Q: What does PBEsol give for the (101) CuGa2Te4 surface in I-42m (10.3 Å film)?
A: The work function is 5.05 eV.

Q: What does r2SCAN give for a (001)-cut slab of CoNi (about 8 Å thick ({10-11} on the underlying hexagonal axes), with Fe for the outermost Co)?
A: The work function is 4.94 eV.